First-principles data

r²SCAN+rVV10 gives C12H9N2O5PV in P21/m an energy of formation of -0.60 eV/atom.